| compound | space group | method | remark | formation energy [eV per atom] |
|---|---|---|---|---|
| BiInTe<sub>3</sub> | R3m | WC | doubtful: it includes the strain energy of another functional's geometry | -0.2 |
| In4NP2As | Pmm2 | PET-MAD-S 1.6 (machine-learned potential) | - | -0.2 |
| YScIn<sub>2</sub>N<sub>4</sub> | I-4m2 | HSE06 | - | -0.8 |
| Rb<sub>3</sub>Na<sub>3</sub>Cd<sub>6</sub>AsP<sub>5</sub> | P31m | MS0 | doubtful: it includes the strain energy of another functional's geometry | -0.3 |